DFT results

crystal & symmetry & case & functional & result & observed \\
\hline
HfMgN$_{2}$ & P$\bar{6}$, no. 174 & - & r2SCAN meta-GGA & theoretical density 5.74 g/cc; cohesive energy per atom 5.85 eV atom⁻¹ & - \\
AlF$_{6}$Tl & R$\bar{3}$, no. 148 & - & r²SCAN+rVV10 & theoretical density 5.85 g/cc; ΔE vs. competing phases 37 meV atom⁻¹; cohesive energy per atom 4.38 eV atom⁻¹ & - \\
B$_{16}$HfV$_{15}$ & Pmm2, no. 25 & - & r2SCAN meta-GGA & theoretical density 6.28 g/cc; ΔE vs. competing phases 34 meV atom⁻¹; cohesive energy per atom 6.36 eV atom⁻¹; electronic DOS g(E$_{F}$) 0.23 per eV per atom & - \\
Br$_{4}$MgS$_{2}$ & P2$_{1}$2$_{1}$2, no. 18 & - & r²SCAN+rVV10 & theoretical density 3.14 g/cc; cohesive energy per atom 2.66 eV atom⁻¹ & - \\
Al2SiO4F2 & Pnma & - & r2SCAN meta-GGA & theoretical density 3.56 g/cc; ΔE vs. competing phases -45 meV atom⁻¹; cohesive energy per atom 6.20 eV atom⁻¹ & density 3.56 g/cm³ (topaz) \\
BiGdO$_{18}$PV$_{5}$ & P1, no. 1 & - & r2SCAN meta-GGA & theoretical density 4.19 g/cc; ΔE vs. competing phases 60 meV atom⁻¹; cohesive energy per atom 5.75 eV atom⁻¹ & - \\
Fe$_{2}$GaPa & Fm$\bar{3}$m, no. 225 & - & r2SCAN meta-GGA & theoretical density 10.66 g/cc; cohesive energy per atom 4.64 eV atom⁻¹; electronic DOS g(E$_{F}$) 0.624 per eV per atom & - \\
CsRb3Cd4Cl12 & P-62c & no spin & r²SCAN+rVV10 & theoretical density 3.74 g/cc; cohesive energy per atom 3.02 eV atom⁻¹ & - \\
Li5AuO4 & I-4 & - & r2SCAN meta-GGA & theoretical density 5.09 g/cc; cohesive energy per atom 3.88 eV atom⁻¹ & - \\
BaO$_{7}$Pb$_{2}$Ti$_{2}$ & Imm2, no. 44 & - & r2SCAN meta-GGA & theoretical density 7.42 g/cc; ΔE vs. competing phases 42 meV atom⁻¹; cohesive energy per atom 5.71 eV atom⁻¹ & - \\
Be$_{10}$Cd$_{9}$PbTe$_{20}$ & I$\bar{4}$, no. 82 & - & r²SCAN+rVV10 & theoretical density 5.69 g/cc; ΔE vs. competing phases 45 meV atom⁻¹; cohesive energy per atom 3.04 eV atom⁻¹ & - \\
Hf$_{7}$O$_{16}$Sn & P1, no. 1 & - & r2SCAN meta-GGA & theoretical density 9.70 g/cc; ΔE vs. competing phases 21 meV atom⁻¹; cohesive energy per atom 7.42 eV atom⁻¹ & - \\
AsHf$_{4}$N$_{4}$Te & Pmmm, no. 47 & - & r2SCAN meta-GGA & theoretical density 8.74 g/cc; cohesive energy per atom 6.52 eV atom⁻¹; electronic DOS g(E$_{F}$) 0.19 per eV per atom & - \\
MgNiSi & Pnma, no. 62 & - & r2SCAN meta-GGA & theoretical density 4.37 g/cc; ΔE vs. competing phases -24 meV atom⁻¹; cohesive energy per atom 4.11 eV atom⁻¹; electronic DOS g(E$_{F}$) 0.36 per eV per atom & - \\
Sr5Pt2Ag2Sb4Cl2 & R-3m & - & r2SCAN meta-GGA & theoretical density 6.33 g/cc; ΔE vs. competing phases 33 meV atom⁻¹; cohesive energy per atom 3.92 eV atom⁻¹; electronic DOS g(E$_{F}$) 0.39 per eV per atom & - \\
Nb$_{3}$S$_{4}$SiZr & I4/mcm, no. 140 & NSP calculation & r2SCAN meta-GGA & theoretical density 3.06 g/cc; cohesive energy per atom 5.72 eV atom⁻¹; electronic DOS g(E$_{F}$) 0.683 per eV per atom & - \\
Se$_{4}$Y$_{2}$Zn & P6$_{3}$mc, no. 186 & - & r2SCAN meta-GGA & theoretical density 4.89 g/cc; ΔE vs. competing phases 39 meV atom⁻¹; cohesive energy per atom 4.61 eV atom⁻¹ & - \\
orthorhombic Nd₃InSe₆ & P2₁2₁2, #18 & - & r2SCAN meta-GGA & theoretical density 6.43 g/cc; ΔE vs. competing phases -8 meV atom⁻¹ & - \\
Y5Cu2O4(OH)2Se2S2 & R-3m & - & r²SCAN+D4 & theoretical density 4.93 g/cc; ΔE vs. competing phases 99 meV atom⁻¹; electronic DOS g(E$_{F}$) 0.22 per eV per atom & - \\
SrO$_{2}$ (strontium peroxide) & I4/mmm, no. 139 & - & r²SCAN+U+rVV10 & theoretical density 4.83 g/cc & density 4.78 g/cm³ (tetragonal, 298 K) \\
Au$_{4}$Ge$_{3}$P$_{5}$ & Pc, no. 7 & - & r2SCAN meta-GGA & theoretical density 8.14 g/cc; cohesive energy per atom 3.66 eV atom⁻¹; electronic DOS g(E$_{F}$) 0.141 per eV per atom & - \\
O$_{15}$S$_{2}$Te$_{2}$W & Cc, no. 9 & - & r²SCAN+D4 & theoretical density 4.83 g/cc; ΔE vs. competing phases 46 meV atom⁻¹ & - \\
Si$_{3}$Zr$_{2}$ & Pmmn, no. 59 & - & DFT (PBEsol) & theoretical density 5.28 g/cc; ΔE vs. competing phases 23 meV atom⁻¹; electronic DOS g(E$_{F}$) 0.24 per eV per atom & - \\
MoN$_{5}$Ti$_{3}$ & Cm, no. 8 & - & r2SCAN meta-GGA & theoretical density 5.63 g/cc; cohesive energy per atom 6.26 eV atom⁻¹; electronic DOS g(E$_{F}$) 0.32 per eV per atom & - \\